First-principles data

Te (tellurium) (P3₁21, no. 152), +3.6% shear deformation between [112̄0] and [11̄00]; PBEsol+D3; energy relative to the unstrained cell 3.964 meV/atom; shear stress 1.130 GPa
rock-salt plutonium monoantimonide, +2.25% biaxial strain in (001), no Poisson relaxation; SevenNet-0 (machine-learned potential); energy relative to the unstrained cell 12.89 meV/atom; mean in-plane stress, positive in tension 3.022 GPa
PdSn₄ (Ccce, no. 68), uniaxial strain ε = +3% along [100]; vdW-DF-C09 (remark: doubtful); energy relative to the unstrained cell 5.224 meV/atom
Zr₃W₃C₅ (Cm, no. 8), (001) biaxial strain, ε = -2%; PET-MAD-S 1.6 (machine-learned potential); energy relative to the unstrained cell 12.30 meV/atom; mean in-plane stress, positive in tension -8.043 GPa
Y5C (R-3m), +2.4% uniaxial strain along [1-100], other dimensions held; MACE-MPA-0 (machine-learned potential); energy relative to the unstrained cell 5.150 meV/atom; uniaxial stress, positive in tension 2.421 GPa
Ti₄Mn₃Fe (P4/mmm, no. 123), (100) biaxial strain, ε = +2%; r²SCAN (remark: doubtful); energy relative to the unstrained cell 11.66 meV/atom
In₃AlN₃As (Pm, no. 6), (100) biaxial strain, ε = -1.2%; PET-OMat-S+D3(BJ) (machine-learned potential); energy relative to the unstrained cell 3.599 meV/atom; mean in-plane stress, positive in tension -2.779 GPa
Y₄Sb₃S (Pmm2, no. 25), (100) biaxial strain, ε = +1.5%; MACE-MPA-0 (machine-learned potential); energy relative to the unstrained cell 4.314 meV/atom; mean in-plane stress, positive in tension 1.574 GPa
Co₄Al₃Ge (Pmmm, no. 47), uniaxial strain ε = -3% along [001]; PET-OMat-S (machine-learned potential); energy relative to the unstrained cell 4.554 meV/atom; uniaxial stress, positive in tension -4.008 GPa
Cu₂ZnSnS₄ (CZTS) (I4̄, no. 82), uniaxial strain ε = -1.2% along [110]; SG4; energy relative to the unstrained cell 0.774 meV/atom; uniaxial stress, positive in tension -0.986 GPa
Ga₃AlSe₂S₂ (P3m1, no. 156), uniaxial strain ε = +2.4% along [11̄00]; SevenNet-l3i5+D3(BJ) (machine-learned potential); energy relative to the unstrained cell 3.078 meV/atom; uniaxial stress, positive in tension 1.784 GPa
BiO₂ (bismuth dioxide) (C2/c, no. 15), (100) biaxial strain, ε = +3%; HSE06 (remark: doubtful: two programs disagree under PBEsol); energy relative to the unstrained cell 9.416 meV/atom
CoNi₇Si₂Ge₂ (Pm, no. 6), (010) biaxial strain, ε = -2%; PET-OMat-S (machine-learned potential); energy relative to the unstrained cell 6.797 meV/atom; mean in-plane stress, positive in tension -4.930 GPa
ordered Cd₀.₇₅Hg₀.₂₅Se (Pm, no. 6), (100) biaxial strain, ε = -2.4%; Stillinger-Weber (force field); energy relative to the unstrained cell 11.16 meV/atom; mean in-plane stress, positive in tension -2.754 GPa
LaAlTiO₅ (C2/c, no. 15), (001) biaxial strain, ε = -1.5%; PET-MAD-S 1.6 (machine-learned potential); energy relative to the unstrained cell 4.720 meV/atom; mean in-plane stress, positive in tension -4.100 GPa
In₄Al₃Sb₇ (R3m, no. 160), (0001) biaxial strain, ε = +1.5%; GGA-PBEsol; energy relative to the unstrained cell 4.308 meV/atom; mean in-plane stress, positive in tension 1.397 GPa
Ga (R-3m), -2.25% biaxial strain in the (0001) plane, other dimensions held; r²SCAN (remark: doubtful); energy relative to the unstrained cell 10.75 meV/atom
HgO (mercuric oxide) (P3₂21, no. 154), +1.5% biaxial strain in (101̄0), no Poisson relaxation; vdW-DF-C09; energy relative to the unstrained cell 3.227 meV/atom; mean in-plane stress, positive in tension 2.183 GPa
TiVRh (P2/c, no. 13), (001) biaxial strain, ε = +1.5%; PET-OMAD-S (machine-learned potential); energy relative to the unstrained cell 4.797 meV/atom; mean in-plane stress, positive in tension 3.670 GPa
Cu2SnTe3 (Imm2), +0.5% biaxial strain in the (010) plane; HSE06; energy relative to the unstrained cell 0.436 meV/atom; mean in-plane stress, positive in tension 0.473 GPa
Ba₂AuN (Cmcm, no. 63), (001) biaxial strain, ε = -1%; MACE-MPA-0 (machine-learned potential); energy relative to the unstrained cell 1.228 meV/atom; mean in-plane stress, positive in tension -0.696 GPa
TaPb2 (Fddd), +3% uniaxial strain along [010], other dimensions held; PET-OMat-S (machine-learned potential); energy relative to the unstrained cell 10.51 meV/atom; uniaxial stress, positive in tension 4.310 GPa
tetragonal perovskite barium titanate, uniaxial strain ε = -1.2% along [110]; rigid-ion Morse (force field) (remark: doubtful); energy relative to the unstrained cell 1.380 meV/atom; uniaxial stress, positive in tension -2.864 GPa
epsilon-ditungsten carbide, +1.6% strain along the [0001] axis, no transverse cell relaxation; PET-OMat-S (machine-learned potential); energy relative to the unstrained cell 4.735 meV/atom; uniaxial stress, positive in tension 7.303 GPa
Fe2B (I4/mcm), +1.2% biaxial strain in the (001) plane; SevenNet-0 (machine-learned potential); energy relative to the unstrained cell 3.308 meV/atom; mean in-plane stress, positive in tension 4.783 GPa
Bi₂Si₂O₇ (C2/m, no. 12), (001) biaxial strain, ε = +0.5%; MACE-MPA-0 (machine-learned potential); energy relative to the unstrained cell 0.349 meV/atom; mean in-plane stress, positive in tension 0.784 GPa
orthorhombic MnCoSi, (001) biaxial strain, ε = +1%; PET-OMat-S (machine-learned potential); energy relative to the unstrained cell 1.901 meV/atom; mean in-plane stress, positive in tension 2.568 GPa
In₂B₄PSb₅ (P3m1, no. 156), (0001) biaxial strain, ε = -1.5%; r²SCAN+rVV10 (remark: doubtful); energy relative to the unstrained cell 1.498 meV/atom
alpha-gallium oxide, (101̄0) biaxial strain, ε = +2.4%; GFN1-xTB (tight binding); energy relative to the unstrained cell 4.593 meV/atom; mean in-plane stress, positive in tension 2.368 GPa
SrLaCuS3 (Cmcm), +0.8% uniaxial strain along [010]; PET-OMAD-S (machine-learned potential); energy relative to the unstrained cell 0.184 meV/atom; uniaxial stress, positive in tension 0.322 GPa
MgSc₂GeN₄ (I4̄2m, no. 121), -1.5% strain along the [100] axis, no transverse cell relaxation; GGA-PBEsol; energy relative to the unstrained cell 1.858 meV/atom; uniaxial stress, positive in tension -2.808 GPa
AgAu₃Hg₄S₄ (P1̄, no. 2), (100) biaxial strain, ε = +3%; r²SCAN; energy relative to the unstrained cell 5.821 meV/atom; mean in-plane stress, positive in tension 1.215 GPa